DFT results

| Crystal | Symmetry | Case | Functional | Remark | Result |
|---|---|---|---|---|---|
| cubic ordered In0.75Al0.25As | P-43m | tantalum incorporated on the indium sublattice, alloy with ordered site occupancies | DD-RSH-CAM | spin-orbit coupling matters here, and is left out; less sure for a partly filled d or f shell | (+2/+1) charge transition level above the VBM 0.31 eV; (+2/+1) charge transition level below the CBM 0.85 eV; (+1/0) charge transition level above the VBM 0.85 eV; (+1/0) charge transition level below the CBM 0.31 eV |
| Cu(111) with a single adatom | - | reaction Cu* + HCOOH(g) → Cu(HCOO)(g) + 0.5 H2(g) at the added Cu atom (originally bonded to 3 Cu), surface unit cell of 1.37 nm² | r²SCAN+rVV10 | not checked against measurements | energy of the overall reaction per atom removed 2.19 eV |
| TS of SiCl3(CH2CH2CH3) + Si(OH)2(OSiH3)2 → Si(OH)(OSiH3)2(OSiCl2(CH2CH2CH3)) + HCl (gas phase) | - | singlet path; second reactant: a molecular model of a geminal silanol; surface modeled: silica | ωB97X-D3(BJ) | - | magnitude of ν_imag 197 1/cm; sum of Hirshfeld atomic charges Σq over the fragment from reactant 1 -0.12 e |
| tetragonal SrTiO3 | I4/mcm | Mg on Ti's site, charge -1, spin 1/2, about C1 symmetry, nucleus: Sr with 12 O at 2.61 to 2.92 Å, 2.61 Å from the atom with the most spin | r²SCAN on HSE06 geometries | this charge is never the stable one; some of the distortion may be the host's own; the isotropic part lacks core polarization | isotropic hyperfine interaction constant A_iso for ⁸⁷Sr 4.82 MHz; axial hyperfine constant b(⁸⁷Sr) (with A∥ = a + 2b) -0.29 MHz |
| α-cristobalite SiO2(101) with 4.9 single silanols per nm² | - | band of the bend of OH bonded to Mo and Si (one mode per cell) at the reacting site after the step Mo(CO)6 → Mo(CO)5* + CO, 1.6 nm² cell | r²SCAN+rVV10 | not checked against measurements; the product may have lower forms | infrared intensity I_⊥ (per cell, field perpendicular to the surface plane) 49 km/mol |
| cubic elemental tantalum | Im-3m | unsupported 1.17-nm-thick nanosheet with (110) faces, made, slab of 5 atomic layers, ordered N adlayer (6.5 atoms/nm²) on the top surface, 300 K, transport along [1-1-1] | r2SCAN meta-GGA | not checked against measurements | ballistic conductance per unit width G/W 14.7 G₀/nm; ballistic conductance normalised to cross-sectional area 0.971 ×10¹⁵ S/m²; ballistic conductance per unit area relative to bulk 0.570; CRTA conductivity divided by the bulk value at identical τ 0.337; ballistic conductance ratio G/G_clean (same crystallographic direction) 0.790 |
| orthorhombic titanium monosilicide | Pnma | unsupported 0.65-nm-thick nanosheet with (100) faces, made, 8-atomic-layer slab, Ti-terminated on both sides, unrelaxed spacing of 0.86 Å to the subsurface Si layer | PBEsol on rescaled r²SCAN geometries | this method missed its lab check on elements' work functions | Φ 3.06 eV |
| the gas-phase reaction HfI4 + Si(OCH3)(OSiH3)3 → Hf(OSi(OSiH3)3)I3 + CH3I | - | second reactant: a molecular model of a methoxy group; surface modeled: silica | ωB97X-D3(BJ) | - | entropy of reaction at 298 K and 1 bar -30.1 J/(mol K); reaction zero-point energy change ΔE_ZPE -3.8 kJ mol⁻¹ |
| monoclinic zirconium(IV) oxide | - | niobium incorporated on the zirconium sublattice, q = +1 | r2SCAN meta-GGA | such values missed their lab check, which had only other elements | initial-state Zr 3d core-level binding energy shift relative to the pristine crystal for an atom 3.3 Å from the defect center 0.23 eV; initial-state contribution to the Zr 3d XPS binding-energy shift from the pristine crystal, averaged over 2 atoms 3.4 Å from the defect centre 0.22 eV; initial-state contribution to the Zr 3d XPS binding-energy shift from the pristine crystal, averaged over 3 atoms 3.5 Å from the defect centre 0.15 eV; initial-state Zr 3d core-level binding energy shift relative to the pristine crystal for an atom 3.6 Å from the defect center 0.17 eV; initial-state contribution to the Zr 3d XPS binding-energy shift from the pristine crystal, averaged over 2 atoms 3.9 Å from the defect centre 0.27 eV |
| gas-phase reaction HfCl3(OtBu) → HfCl3(OH) + Me2C=CH2 | - | - | r²SCAN-D4//PBE0-D3(BJ) | not checked against measurements | enthalpy of activation, ΔH‡, at T = 298 K for one step 187.7 kJ mol⁻¹ |
| CH3CNCH2* on Al/Ir-terminated IrAl(110) | - | - | RPBE//rev-vdW-DF2 | the same calculation in rev-vdW-DF2 missed its lab check | formation energy relative to CH4(g), NH3(g) and H2(g) 4.55 eV |
| anti-aligned SnSe2 bilayer with a lateral offset midway between those of AbC AcB and AbC BaC stacking | - | 1 GPa pressure applied perpendicular to the layers, first letter is the lowest site, anion sites in capitals | r²SCAN+rVV10 | not checked against measurements | relative energy (enthalpy) vs. AbC AcB stacking 30.59 meV per unit cell; distance from the top atomic plane of the lower layer to the bottom atomic plane of the upper layer 3.064 angstrom |
| InGaZnO4 | P2/m | S migration by the interstitial mechanism, with its cations ordered, path: the lowest for long-range travel along one line, charge 0 | HSE06 hybrid DFT | not checked against measurements | diffusion energy barrier 0.47 eV |
| gaseous Hf(OEt)2 | - | name: diethoxohafnium | ωB97M-V//ωB97X-D3(BJ) | - | energy change of the cation on relaxation from the neutral geometry -0.34 eV |
| gas-phase dissociative ionization e⁻ + Me2SO → CH3S(O)CH2 + H⁺ + 2 e⁻ | - | parent molecule: dimethyl sulfoxide | B2GP-PLYP-D3(BJ)//ωB97X-D3(BJ) | not checked against measurements | thermodynamic threshold energy at 0 K 17.82 eV |
| tetragonal hafnium(IV) oxide | P4_2/nmc | iron interstitial, best-case growth conditions for incorporation, μ_Fe = 0 eV with the elemental standard state as zero | r²SCAN with HSE06 band edges | a lower state may be missing; not checked against measurements | defect formation energy E^f for a mid-gap Fermi level 2.72 eV |
| B1 magnesium monoxide | - | gold interstitial | DD-RSH-CAM | the guest may have taken a host atom's site | nearest-neighbor Au-O distance (charge state -1) 2.10 angstrom |
| MoSi2(112) surface reaction cyclo[CH(SiCl)CHCHCHCH]* → cyclo[CH(Si)CHCHCHCH]* + Cl* (tetragonal crystal structure, silicon termination) | - | - | RPBE//rev-vdW-DF2 | not checked against measurements; the surface itself rearranges | ΔE_rxn (species adsorbed separately) -0.43 eV |
| anatase cell of 16 TiO2 units in which lanthanum replaces 1 of the titanium atoms and fluorine replaces 1 of the oxygen atoms | - | most stable configuration found, fully relaxed, Pm symmetry, ideal anatase axes, a ≤ b | DFT (PBEsol) | the same calculation in PBEsol on the r2SCAN+rVV10 structure missed its lab check | optical dielectric constant along the a axis 6.42; ε_∞ (E ∥ b) 6.20; high-frequency relative permittivity parallel to the c axis 5.85 |
| beta-zirconium monosilicide | Cmcm | r2SCAN cell and atomic positions, with b > a > c | r²SCAN + spin-orbit coupling + Boltzmann transport with a constant mean free path | not checked against measurements | transverse orbital magnetoresistance Δρ/ρ at Bλ = 100 T nm (averaged over three axes) 2.0 %; transverse orbital magnetoresistance Δρ/ρ at Bλ = 1000 T nm (averaged over three axes) 59 %; longitudinal orbital magnetoresistance Δρ/ρ at Bℓ = 100 T nm, averaged over three axes 1.2 %; longitudinal orbital magnetoresistance Δρ/ρ at Bℓ = 1000 T nm, averaged over three axes 23 % |
| gas-phase reaction Zr(OH)(OMe)3 → Zr(OMe)3 + OH | - | - | PBE0-D3(BJ) | not checked against measurements | bond dissociation enthalpy at 298 K 502.3 kJ mol⁻¹; reaction entropy at 298 K and 1 bar 142 J/(mol K) |
| Mg-doped, O-deficient tetragonal Hf0.5Zr0.5O2 (P42/nmc) with Mg on 9.38% of cation sites and compensating vacancies on 4.69% of O sites | - | stress-free, Zr15Hf14Mg3O61 SQS supercell, one configuration | DFT (PBEsol) | not checked against measurements | mean high-frequency relative permittivity 5.15 |
| isolated neutral Nb–La atom pair | - | classical trajectories on the repulsive branch of the lowest potential curve found, at the stated c.m. energy | scalar-relativistic CCSD(T) | not checked against measurements; less sure, as one determinant describes the pair poorly | transport cross section at 100 eV 5.42 Å²; transport cross section at 300 eV 3.52 Å²; transport cross section at 1000 eV 1.94 Å²; transport cross section at 3000 eV 1.05 Å² |
| the aqueous oxidation of the Si-H bond of Si(SiH3)2F-H (a cluster model of silicon) by H2O2 | - | 3 further explicit waters, etchant at 1 mol/L, multistep oxidation | r²SCAN-D4/SMD//B3LYP-D4 | this method missed its lab check | Gibbs energy of activation at 25 °C taken as the largest increase from the reactants or any preceding minimum 62.1 kJ mol⁻¹; log10 k (Eyring, per bond, k in s⁻¹, 25 °C, 1 M etchant) 1.9 |
| the reaction CH3C* → CH3* + C* on Si-terminated TaSi2(10-12) | - | - | optB88-vdW//rev-vdW-DF2 | not checked against measurements; the surface itself rearranges | ΔE_rxn (species adsorbed separately) 0.56 eV |
| Ga2O3 | C2/m | β-gallia-type structure, axes b < c < a, β = 104°, in uniaxial strain normal to (100), lateral lattice held | r2SCAN meta-GGA | - | Cauchy stress at 1.2% tensile strain 2.73 GPa; Cauchy stress at 3% tensile strain 6.57 GPa; Cauchy stress at 6% tensile strain 11.8 GPa; Cauchy stress at 7.5% tensile strain 13.6 GPa |
| diamond cubic elemental silicon | - | substitutional rhenium impurity, charge 0, spin 1/2, about D2d symmetry, nucleus: Re with 4 Si at 2.37 Å, part of the defect and with the most spin | r²SCAN on HSE06 geometries | transition-metal guests' couplings missed their lab check; a mean over unlike nuclei or directions; the orbital term is left out, and may be large | isotropic ¹⁸⁷Re hyperfine coupling a 547 MHz; axial ¹⁸⁷Re hyperfine coupling b (A∥ = a + 2b) -40.2 MHz |
| the gas-phase reaction RhCp(CO)2 → RhCp(CO) + CO | - | - | ωB97M(2)//PBE0-D3(BJ) | not checked against measurements; a ground state's spin is unsure | bond dissociation enthalpy at 298 K 235.4 kJ mol⁻¹ |
| amorphous In-Ga-Zn oxide (In:Ga:Zn = 1:2:1) | - | Ga atom (bonded to 5 O at 1.86 to 2.09 Å), defect-free, quenched sample 1 | r2SCAN meta-GGA | such values missed their lab check; a learned potential made the glass | gallium-71 quadrupolar coupling C_Q 23.3 MHz; quadrupolar asymmetry parameter η_Q 0.59 |
| MoC | P-6m2 | interstitial Co | r2SCAN meta-GGA | not checked against measurements | solution energy of Co relative to bulk Co 5.32 eV |
| fluorite AuAl2(110) under a thin melt-quenched TiN layer | - | layer of 44 atoms per nm², mean of 2 samples, 153 Å² surface cell | r2SCAN meta-GGA | a learned potential made the layer; the bare face reconstructs in this cell | average Al-N bonding distance, added atoms to substrate atoms 1.98 angstrom; average Al-Ti bonding distance, added atoms to substrate atoms 2.97 angstrom; average Au-Ti bonding distance, added atoms to substrate atoms 2.93 angstrom |
| otherwise H-terminated Si(001)-(2×1) | - | reaction SiHCl3(g) → SiHCl2* + Cl* (dissociative adsorption) at neighbouring atoms of two dimers in one row (bare Ge and bare Ge), surface cell area 2.36 nm² | RPBE//r²SCAN+rVV10 | not checked against measurements | adsorption energy of the reactant before it reacts (negative values mean binding) 0.25 eV; energy of the product relative to the separated reactants -1.12 eV |